First-principles data

* Si(001)–SiO$_{2}$ interface model 3, O atom (bonded to 2 Si at 1.60 Å with an angle of 156°; 2.9 Å from the defect's centre; 4.6 Å into the amorphous SiO2 from the interface) at an O dangling bond (backed by one Si) with F in place of the O (charge 0; 5.4 Å into the amorphous SiO2 from the interface) in a stack: r2SCAN ΔSCF on HSE06 geometries (remark: atoms' shifts narrowly missed their lab check; one small model of the interface) O 1s binding energy shift relative to the average inside the defect-free amorphous SiO$_{2}$ -0.11 eV